Within harmonic transition-state theory on r²SCAN+rVV10//rev-vdW-DF2, *BH₃ → *BH₂ + *H on Mo(110) predosed with chlorine to 5.3 atoms nm⁻² (surface cell area 1.12 nm²) (remark: the same calculation in rev-vdW-DF2 missed its lab check on clean surfaces' barriers; the layer rearranges into a higher form than its reference, and a lower one may exist) is found to have a log10 kb (s⁻¹ per site, unit coverages) at 300 °C of 7.8.